| formula | space group | case | functional | result | experiment |
|---|---|---|---|---|---|
| AlB3N3Sb | R3m, #160 | - | HSE06 | density of states N(E) averaged over approximately E_F ± 0.2 eV 0.089 states/eV per atom | - |
| LaNi | Cmcm, #63 | - | r2SCAN+rVV10 | density of states N(E) averaged over approximately E_F ± 0.2 eV 0.806 states/eV per atom; average Fermi velocity 4.127 10⁵ m/s | - |
| ZrAgAl | I4mm, #107 | - | OFR2 | density of states N(E) averaged over approximately E_F ± 0.2 eV 0.468 states/eV per atom; average Fermi velocity 4.565 10⁵ m/s | - |
| SrMgCu2Hg2 | P-3m1 | - | HSE12s | density of states N(E) averaged over approximately E_F ± 0.2 eV 0.357 states/eV per atom | - |
| TiS2 | P6_3mc, #186 | +1.6% equibiaxial strain in (0001) | LDA | density of states N(E) averaged over approximately E_F ± 0.2 eV 0.248 states/eV per atom; strain-induced change in total energy 4.980 meV atom⁻¹; average in-plane normal stress (+ tensile, − compressive) 2.818 GPa | - |
| Na | Im-3m | - | vdW-DF3-opt1 | density of states N(E) averaged over approximately E_F ± 0.2 eV 0.448 states/eV per atom; average Fermi velocity 10.84 10⁵ m/s; Drude plasma energy ħω_p averaged over directions 6.127 eV; orientationally averaged ρλ figure of merit 13.69 10⁻¹⁶ Ω m² | plasma energy 5.71 eV (bcc, optical) |
| ordered ZrSSe0.5Te0.5 | P3m1, #156 | - | rev-vdW-DF2 | density of states N(E) averaged over approximately E_F ± 0.2 eV 0.226 states/eV per atom | - |
| Ta4Mo3 | P6/mmm, #191 | - | PBEsol | density of states N(E) averaged over approximately E_F ± 0.2 eV 0.917 states/eV per atom; isotropic shear modulus μ (Hill approximation) 62.69 GPa; E_VRH 172.6 GPa; second-order elastic constant C11 345.9 GPa; second-order elastic constant C12 218.9 GPa; second-order elastic constant C13 146.6 GPa | - |